Computed values

O6Pb2TiZr (R3m), Sb_Ti by DD-RSH-CAM (remark: this method missed its lab check) -> (0/+) CTL above the VBM 3.22 eV, (0/+) CTL below the CBM 1.17 eV
hafnon (HfO4Si), V_Si, net magnetization 3 μB (q = +1), 2 μB (q = 0) by r2SCAN (remark: the same atoms are lower as another defect; the spin is unsure; this method missed its lab check) -> (0/+) CTL above the VBM 0.69 eV, (0/+) CTL below the CBM 5.30 eV
β-N4Si3, Si_i, net spin moment: 1 μB for charge -3, 0 μB for charge -4, metastable defect configuration for charge -4 by DD-r²SCAN (remark: an unsure charge correction) -> (4-/3-) CTL above the VBM 6.26 eV, (4-/3-) CTL below the CBM 0.69 eV
N_S point defect in suspended monolayer 1T-HfS2 by dielectric-dependent range-separated hybrid r²SCAN (remark: a shallow level, mostly set by the cell's size; depends on the cell's size; such values missed their lab check) -> (-/0) CTL above the VBM 0.65 eV, (-/0) CTL below the CBM 2.40 eV, CTL (0/-1) w.r.t. vacuum -6.84 eV
4H-CSi, Ag_i, net magnetization 0 μB (q = +1), 1 μB (q = 0) by HSE06 (remark: one charge is never the lowest (negative U)) -> (0/+) CTL above the VBM 2.45 eV, (0/+) CTL below the CBM 0.69 eV
monoclinic HfO2 (P21/c), Cd on Hf's site, net spin 2 μB at charge +2 and 1 μB at charge +1 by r2SCAN (remark: the same atoms are lower as another defect; one charge would lose its carrier to a band; depends on the cell's size; the host itself traps this carrier about as well; this method missed its lab check) -> (+/2+) CTL above the VBM -0.21 eV, (+/2+) CTL below the CBM 4.79 eV
S-substitutional C in freestanding ML 2H-MoS2 by dielectric-dependent range-separated hybrid r²SCAN (remark: such values missed their lab check) -> (-/0) CTL above the VBM 1.75 eV, (-/0) CTL below the CBM 1.01 eV, CTL (0/-1) w.r.t. vacuum -4.91 eV
free-standing hexagonal BN monolayer with one N atom replaced by Ge by r²SCAN+rVV10 (remark: such values missed their lab check) -> (0/+) CTL above the VBM 0.22 eV, CTL (+1/0) w.r.t. vacuum -5.82 eV, (-/0) CTL above the VBM 2.73 eV, CTL (0/-1) w.r.t. vacuum -3.31 eV
a-InGaZnO (In:Ga:Zn = 1:2:1) with one O atom replaced by N, O site, d(O–Zn) = 1.93, 1.94, 2.01 Å and d(O–Ga) = 2.02 Å in the defect-free cell by r2SCAN (remark: a learned potential made the glass; not checked against measurements, and a related check on crystals missed; one site in one model) -> (-/+) CTL above the VBM 0.77 eV
InP, C_i by HSE06 (remark: a lower state may be missing; this method missed its lab check) -> (+/2+) CTL above the VBM 0.32 eV, (+/2+) CTL below the CBM 1.09 eV, (0/+) CTL above the VBM 0.83 eV, (0/+) CTL below the CBM 0.59 eV
diamond cubic Si (Fd-3m), S on Si's site next to interstitial H, net spin 0 μB at charge +1 and 1 μB at charge 0 by r2SCAN (remark: depends on the cell's size; this method missed its lab check) -> (0/+) CTL above the VBM 0.75 eV, (0/+) CTL below the CBM 0.02 eV
zincblende GeSi, Sc_Ge by G0W0 from r²SCAN + r²SCAN relaxation energies (remark: less sure for a partly filled d or f shell; not converged with the cell's size; not checked against measurements) -> (-/0) CTL above the VBM 0.51 eV
β-Ga2O3 (C2/m), Be on Ga's site, in its lowest form at each charge by HSE06 (remark: not checked against measurements) -> (-/0) CTL above the VBM 1.20 eV, d(E_T − E_V)/dp, 0/-1 level -5 meV/GPa, linear pressure coefficient of E_CBM − ε(0/-1) 51 meV/GPa
a-InGaZnO (In:Ga:Zn = 4:2:3) with one O atom replaced by N, O site, first coordination shell in the undefected structure: 3 In at 2.05, 2.10, 2.11 Å by r2SCAN (remark: a learned potential made the glass; not checked against measurements, and a related check on crystals missed; one site in one model) -> (-/+) CTL above the VBM 0.81 eV
an extra Ni atom in hydrogenated amorphous silicon carbonitride (SiCN:H) with 39% H, mean over cells' lowest sites by r2SCAN (remark: not checked against measurements; the glass is a bond-switching model) -> (+/2+) CTL above the VBM 0.26 eV, (0/+) CTL above the VBM 1.13 eV, (-/0) CTL above the VBM 2.61 eV
interstitial Mo atom in amorphous hydrogenated silicon nitride, a-SiN:H, containing 20 at.% H, mean of per-cell minimum-energy sites by PBEsol on r²SCAN geometries (remark: not checked against measurements; the glass is a bond-switching model; the guest binds to a flaw of the glass in some cells; charge or spin leaves the guest in some cells; inside a band) -> (3+/4+) CTL above the VBM -0.44 eV
GaInO4Zn (P2/m), Li_Zn-Zn_Ga complex, cation-ordered supercell, global-minimum configuration found per charge state by DD-r²SCAN (remark: not checked against measurements) -> (-/0) CTL above the VBM 0.92 eV, d(E_T − E_V)/dp, 0/-1 level -24 meV/GPa, linear pressure coefficient of E_CBM − ε(0/-1) 47 meV/GPa
HfO4Zr (P21), Al_i, atomically ordered alloy by HSE06 (remark: a lower state may be missing; a charge may not be stable; the host's gap may be too narrow; this method missed its lab check) -> (-/0) CTL above the VBM 4.91 eV, (-/0) CTL below the CBM 0.84 eV
quartz (O2Si) (P3221), F_i-H_i complex, net spin moment: 1 μB for charge +1, 0 μB for charge 0, metastable defect configuration for charge +1 by DD-r²SCAN -> (0/+) CTL above the VBM 1.45 eV, (0/+) CTL below the CBM 9.13 eV
tetragonal perovskite BaO3Ti, P_i by DD-RSH-CAM (remark: the perfect host is probably unstable at 0 K; a lower state may be missing; an unsure finite-size correction; this method missed its lab check) -> (3+/5+) CTL above the VBM 2.56 eV, (3+/5+) CTL below the CBM 1.80 eV
tetragonal perovskite O3PbTi, P_Pb by r²SCAN with HSE06 band edges (remark: the host's gap is unsure; this method missed its lab check) -> (+/3+) CTL above the VBM 1.36 eV, (+/3+) CTL below the CBM 1.69 eV
sinoite (N2OSi2), S_O by DD-RSH-CAM (remark: the host's gap may be too wide) -> (0/+) CTL above the VBM 1.17 eV, (0/+) CTL below the CBM 6.93 eV, (2-/0) CTL above the VBM 7.18 eV, (2-/0) CTL below the CBM 0.93 eV
MgO (Fm-3m), As on Mg's site by r²SCAN with HSE06 band edges (remark: a charge may not be stable; the host's gap may be too narrow) -> (-/0) CTL above the VBM 5.76 eV, (-/0) CTL below the CBM 0.78 eV, (2-/-) CTL above the VBM 5.89 eV, (2-/-) CTL below the CBM 0.64 eV
free-standing single layer of 1T-PtSe2 with one adsorbed hafnium atom by dielectric-dependent range-separated hybrid r²SCAN (remark: an unsure charge correction; such values missed their lab check) -> (+/2+) CTL above the VBM -0.08 eV, (+/2+) CTL below the CBM 2.56 eV, CTL (+2/+1) w.r.t. vacuum -6.53 eV
cubic diamond (C), C_i, most stable geometry for each charge state by DD-r²SCAN (remark: the spin is unsure) -> (-/0) CTL above the VBM 4.47 eV, d(E_T − E_V)/dp, 0/-1 level 2 meV/GPa, linear pressure coefficient of E_CBM − ε(0/-1) 4 meV/GPa
ferroelectric LiO3Ta (R3c), Ar_i by G0W0 from r²SCAN + r²SCAN relaxation energies (remark: the carriers may be the host's own; a lower state may be missing; the guest may have taken a host atom's site; the host's gap is unsure; the carriers probably lie mostly on the host's atoms; not converged with the cell's size; not checked against measurements) -> (2+/3+) CTL above the VBM 1.19 eV
intralayer N interstitial in free-standing monolayer 2H-MoTe2 by r²SCAN+rVV10 + spin-orbit coupling (remark: the same atoms are lower as another defect; such values missed their lab check) -> (0/+) CTL above the VBM 0.02 eV, (0/+) CTL below the CBM 1.02 eV, CTL (+1/0) w.r.t. vacuum -4.93 eV, (-/0) CTL above the VBM 1.31 eV, (-/0) CTL below the CBM -0.27 eV, CTL (0/-1) w.r.t. vacuum -3.63 eV
sapphire (Al2O3), vanadium atom occupying an aluminum lattice site by G0W0 from r²SCAN + r²SCAN relaxation energies (remark: less sure for a partly filled d or f shell; the host's gap may be too narrow; not converged with the cell's size; not checked against measurements) -> (+/2+) CTL above the VBM 2.31 eV
N_Se point defect in suspended monolayer 1T-SnSe2 by HSE06 (remark: the defect holds the carrier little better than the perfect sheet does; such values missed their lab check) -> (+/2+) CTL above the VBM -0.38 eV, (+/2+) CTL below the CBM 1.91 eV, CTL (+2/+1) w.r.t. vacuum -6.96 eV
tetragonal O2Zr, S_O by HSE06 (remark: the host's gap may be too narrow) -> (0/2+) CTL above the VBM 2.63 eV, (0/2+) CTL below the CBM 3.11 eV
Ti_Zr point defect in suspended monolayer 1T-ZrS2 by dielectric-dependent range-separated hybrid r²SCAN (remark: such values missed their lab check) -> (-/0) CTL above the VBM 2.16 eV, (-/0) CTL below the CBM 0.70 eV, CTL (0/-1) w.r.t. vacuum -5.35 eV
InAl7N8 (Cm), W on Al's site, an ordered alloy, on the 4b site with 4 N neighbours at a mean 1.90 Å by r²SCAN with HSE06 band edges (remark: spin-orbit coupling matters here, and is left out; less sure for a partly filled d or f shell; an unsure finite-size correction; the host's gap may be too narrow) -> (2+/3+) CTL above the VBM 1.65 eV, (2+/3+) CTL below the CBM 2.89 eV